First-principles data

| compound | symmetry | system | method | remark | result |
|---|---|---|---|---|---|
| I | P2/c | neutral V_I defect (site 2 of 2), 32-atom cell | rVV10 | - | total magnetization of the cell 0.991 μB; highest spin magnetic moment among all atomic sites 0.160 μB |
| La2TeH4 | R-3m | P_Te defect, 14.3% P | DFT-r2SCAN | - | total magnetization of the cell 1 μB |
| Mg4RbP2As | P4/mmm | neutral V_Mg defect, 32-atom cell | DFT (LDA) | doubtful | total magnetization of the cell 0.304 μB; highest spin magnetic moment among all atomic sites 0.043 μB |
| ordered NbAs0.5P0.5 | P1 | neutral P_Nb defect (site 1 of 4), 24-atom cell | DFT-HSE06 | doubtful | total magnetization of the cell 0.500 μB; highest spin magnetic moment among all atomic sites 0.271 μB |
| tetragonal VLaO4 | I4_1/amd | Sr_La defect, 1 in 6 | r²SCAN+rVV10 | - | total magnetization of the cell 1 μB; highest spin magnetic moment among all atomic sites 0.070 μB |
| VAgCs2S4 | Fddd | Sn_V defect, 16.7% Sn | DFT (LDA) | - | total magnetization of the cell 0.912 μB; highest spin magnetic moment among all atomic sites 0.095 μB |
| eulytite (Bi4Si3O12) | - | Co_Si defect, 1 in 6 | GAM | - | total magnetization of the cell 5 μB; highest spin magnetic moment among all atomic sites 2.967 μB |
| Bi2Sr2O5 | P2_1/c | neutral V_Bi defect, 36-atom cell | r²SCAN+D3(BJ) | - | total magnetization of the cell 1 μB; highest spin magnetic moment among all atomic sites 0.873 μB |
| H4MnAs3NS6 | R3 | O_N defect, 1 in 4 | DFT-PBEsol | - | total magnetization of the cell 19 μB; highest spin magnetic moment among all atomic sites 4.089 μB |
| MgTe | R3m | Bi substituting for Te (site 1 of 3), 1 in 21 | HLE17 | - | total magnetization of the cell 1.015 μB; highest spin magnetic moment among all atomic sites 0.357 μB |
| In2TlRbI4 | P2/m | neutral V_I defect (next to 3 In, 1 Rb and 2 Tl), 32-atom cell | DFT (LDA) | - | total magnetization of the cell 1 μB; highest spin magnetic moment among all atomic sites 0.263 μB |
| AlTlI4 | P2_1/c | neutral Cu_i defect, 24-atom cell | DFT-r2SCAN | - | total magnetization of the cell 1 μB; highest spin magnetic moment among all atomic sites 0.122 μB |
| CrAgO3F | C2/m | N_O defect (1-fold site), 1 in 12 | rVV10 | - | total magnetization of the cell 1 μB; highest spin magnetic moment among all atomic sites 0.282 μB |
| ordered In0.375Ga0.625Se | P3m1 | Sn_Ga defect (site 4 of 5), 1 in 15 | rVV10 | doubtful | total magnetization of the cell 0.333 μB; highest spin magnetic moment among all atomic sites 0.040 μB |
| CuYO3 | Pnma | neutral O_i defect, 40-atom cell | DFT-PBEsol | doubtful: the moment doesn't fit the electron count, so bands are partly filled on this k-mesh | total magnetization of the cell 0.540 μB; highest spin magnetic moment among all atomic sites 0.196 μB |
| CaGe2O5 | P-1 | Ag_Ge defect (site 3 of 3), 1 in 8 | DFT-PBEsol | - | total magnetization of the cell 1 μB; highest spin magnetic moment among all atomic sites 0.292 μB |
| ordered MoS0.5Te1.5 | P-6m2 | neutral S_Mo defect (site 2 of 3), 36-atom cell | r²SCAN+rVV10 | doubtful | total magnetization of the cell 0.107 μB; highest spin magnetic moment among all atomic sites 0.022 μB |
| Li2MnBr5 | Cm | Ge substituting for Mn, 1 in 4 | DFT-PBEsol | doubtful: the moment doesn't fit the electron count, so bands are partly filled on this k-mesh | total magnetization of the cell 4.333 μB; highest spin magnetic moment among all atomic sites 3.672 μB |
| Ta2SrBa3O9 | P-3m1 | Rb_Ba defect (12-fold site), 11.1% Rb | DFT-r2SCAN | - | total magnetization of the cell 1 μB; highest spin magnetic moment among all atomic sites 0.118 μB |
| LaFBrI | R3m | S_I defect, 1 in 7 | rVV10 | doubtful: the moment doesn't fit the electron count, so bands are partly filled on this k-mesh | total magnetization of the cell 0.531 μB; highest spin magnetic moment among all atomic sites 0.246 μB |
| CoLaO3 | Pnma | Cl_O defect (site 1 of 2), 4.17% Cl | HISS | - | total magnetization of the cell 5 μB; highest spin magnetic moment among all atomic sites 2.280 μB |
| Al6As5Sb | R3 | neutral V_As defect (site 3 of 3), 48-atom cell | DFT-r2SCAN | - | total magnetization of the cell 1 μB; highest spin magnetic moment among all atomic sites 0.090 μB |
| T′-Ni3La4O8 | - | Si_Ni defect (site 1 of 2), 1 in 6 | DFT-HSE06 | - | total magnetization of the cell 5.931 μB; highest spin magnetic moment among all atomic sites 1.507 μB |
| L12 Pd3V | - | Ag_V defect, 1 in 8 | DFT-r2SCAN | doubtful | total magnetization of the cell 9.05 μB |